gas-phase dissociative electron attachment e⁻ + C6H5Br → Ph⁻ + Br, parent molecule: bromobenzene
functional: B2GP-PLYP-D3(BJ)//ωB97X-D3(BJ)
remark: not checked against measurements
thermodynamic threshold energy at 0 K: 2.44 eV

reaction SeHF(g) + e⁻ → SeF(g) + H⁻(g)
functional: ωB97M-V//ωB97X-D3(BJ)
remark: not checked against measurements
thermodynamic threshold energy at 0 K: 2.26 eV